DFT results

r2SCAN+rVV10 with HSE06 band edges gives F on Se's site in Cd4TeSe3 (space group R3m) (site 3a at 0 0 0.06, in the growth that favours it most) (remark: further charges may be stable) a defect formation energy at the valence band maximum (q = +1) of 0.62 eV and a defect formation energy at the valence band maximum (q = -1) of 2.38 eV.
DFT (r2SCAN) gives the (110) surface of Y3Ge7 (space group Cmmm) (ending in Ge over Y, Ge, Y, Ge and Y) an E<sub>vac</sub> − E<sub>F</sub> of 3.8 eV.
r2SCAN with HSE06 band edges gives magnesium substituting for lanthanum in La<sub>2</sub>SiO<sub>4</sub>Se (space group Pbcm, orthorhombic) (site 4d at 0.38 0.54 0.25) (remark: further charges may be stable) a zero-phonon line for electron capture in charge state 0 of 2.95 eV, a structural relaxation energy after a defect of charge 0 captures an electron of 0.93 eV, a mean energy of the phonons coupled to electron capture by a center of charge 0 of 26 meV, a lower limit of the Huang-Rhys parameter for electron capture at q = 0 of 35.1, a configuration-coordinate crossing-point barrier for electron capture by the 0 charge state of 1.10 eV and an emission maximum assuming radiative electron capture by a center of charge 0 of 2.02 eV.
hybrid DFT (HSE06) gives nitrogen substituting for oxygen in C4A3 (space group I-43m, cubic) (site 24g at 0.14 0.14 0.41) a charge-state transition level (0/-) referenced to the VBM of 3.47 eV and a charge-state transition level (0/-) under the CBM of 2.09 eV.
r2SCAN+rVV10 gives Ag<sub>2</sub>CdP<sub>2</sub>S<sub>6</sub> (space group C2/c, monoclinic) a V/N of 21 Å3/atom.
hybrid DFT (HSE06) predicts that a random alloy of Ga0.1Sc0.9TaO4 (space group P2/c) has a theoretical band gap E<sub>g</sub> of 5.7 eV.
r2SCAN with HSE06 band edges predicts that Na on Sr's site in LiSr2(CN2)Br3 (space group Fd-3m) (remark: further charges may be stable) has an unpaired-spin count for q = 0 of 1 and an unpaired-spin count for q = -1 of 0.00.
DFT (r2SCAN) gives the (111) surface of Y6In2N (space group Fm-3m) (ending in Y3In over N) an E<sub>vac</sub> − E<sub>F</sub> of 3.6 eV.
r2SCAN with HSE06 band edges predicts that interstitial hydrogen in BiMgVO<sub>5</sub> (space group P2<sub>1</sub>/c, monoclinic) has a luminescence band width at 300 K for capture of a hole by the defect with charge 0 of 0.74 eV.
hybrid DFT (HSE06) predicts that the scandium oxide chloride (0 0 1) surface (space group Pmmn, orthorhombic) (Cl termination above Sc, from the bulk band edges) has an IP of 9.3 eV.
r2SCAN with HSE06 band edges gives an oxygen vacancy in andalusite-type Al<sub>2</sub>GeO<sub>5</sub> (site 4g at 0.07 0.14 0, in the growth that favours it most) (remark: further charges may be stable; The perfect crystal gains by a distortion that a defect or a carrier set off in another calculation, so it is probably unstable at 0 K, and these numbers are for the undistorted form) a defect formation energy at the valence band maximum (q = +2) of -4.10 eV, a defect formation energy at the valence band maximum (q = +1) of -1.62 eV and a defect formation energy at the valence band maximum (q = 0) of 1.02 eV.
r2SCAN+rVV10 with HSE06 band edges predicts that C vacancy in C6H3Cl2OTl (space group P21/c) (site 4e at 0.46 0.19 0.6) (remark: further charges may be stable) has an unpaired-spin count for q = +1 of 1 and an unpaired-spin count for q = 0 of 0.00.